Simulation summary

HSE run on W₂Ru₂Cu₃Ni in Fmmm finished: ΘD (elastic) = 308.1 K
GGA-PBEsol run on Rb2CdF2Cl2 in I4/mmm finished: ΘD (elastic) = 205.2 K
HSEsol run on VZn₂CdGa₃ in C2/m finished: ΘD (elastic) = 370.8 K
PET-MAD-S 1.6 (machine-learned potential) run on NaLi₂WO₃F₃ in R3 finished: ΘD (elastic) = 391.8 K
r²SCAN run on LaPdSn in Pnma finished: ΘD (elastic) = 219.2 K
HSE run on Mg₄SiGeO₈ in P3m1 finished: ΘD (elastic) = 640.7 K
MACE-MPA-0 (machine-learned potential) run on K₄AuCuP₂ in C2/m finished: ΘD (elastic) = 184.2 K
GGA-PBEsol run on MoPt₂Ge₃ in Pmc2₁ finished: ΘD (elastic) = 348.3 K
PET-OMat-S+D3(BJ) (machine-learned potential) run on Ti₄Pt₄AlInSb₂ in I4̄ finished: ΘD (elastic) = 308.9 K
GGA-PBEsol run on Mg₅Rh₆Cu in Immm finished: ΘD (elastic) = 396.5 K
r²SCAN run on ZrPd₃Hg₄ in I4/mmm finished: ΘD (elastic) = 162.4 K
GGA-PBEsol run on HfZrAg in I4mm finished: ΘD (elastic) = 267.5 K
GGA-PBEsol run on LaNiCu₂ in P1̄ finished: ΘD (elastic) = 250.2 K
GGA-PBEsol run on Fr₂AgAuCl₆ in I4/mmm finished: ΘD (elastic) = 138.6 K
MACE-MPA-0 (machine-learned potential) run on ScNiPt₃Au in R3m finished: ΘD (elastic) = 264.3 K
GGA-PBEsol run on La₃Pt₄Ge₂ in C2/m finished: ΘD (elastic) = 180.8 K
GGA-PBEsol run on Li₂SiSe₃ in Cmc2₁ finished: ΘD (elastic) = 221.4 K
AM05 run on CsRbMgFeH6 in P3m1 finished: ΘD (elastic) = 268.5 K
PET-MAD-S 1.6 (machine-learned potential) run on In₃GaAl₃N₇ in Cm finished: ΘD (elastic) = 567.3 K
GGA-PBEsol run on ordered In₀.₅Ga₀.₅Se in P1̄ finished: ΘD (elastic) = 171.9 K
MACE-MPA-0 (machine-learned potential) run on Ru₅Ni₃ in C2/m finished: ΘD (elastic) = 478.7 K
rigid-ion Morse (force field) run on Mg4ZnNi3O8 in P-6m2 finished: ΘD (elastic) = 477.7 K
PET-OMAD-S (machine-learned potential) run on SrScAgTe₃ in Cmcm finished: ΘD (elastic) = 183.8 K
optB88-vdW run on Hf₂CN₄ in P3̄m1 finished: ΘD (elastic) = 292.1 K
MACE-MPA-0 (machine-learned potential) run on Hf₃TiMo₂C₄N₂ in C2 finished: ΘD (elastic) = 565.4 K
GGA-PBEsol run on In3GaAlSb5 in Imm2 finished: ΘD (elastic) = 217.3 K
PET-OMAD-S (machine-learned potential) run on Ga₄AlPSb₄ in Imm2 finished: ΘD (elastic) = 259.9 K
PET-OMat-S (machine-learned potential) run on InAl2P2As in Cm finished: ΘD (elastic) = 378.6 K
vdW-DF2 run on CsRhSe₂ in P3̄m1 finished: ΘD (elastic) = 221.0 K
PET-MAD-S 1.6+D3(BJ) (machine-learned potential) run on Sr₃PSb in Pmmn finished: ΘD (elastic) = 249.3 K
GGA-PBEsol run on Rh2Pd in I4/mmm finished: ΘD (elastic) = 427.8 K
vdW-DF3-opt2 run on Hf2RuRh in P4/mmm finished: ΘD (elastic) = 274.4 K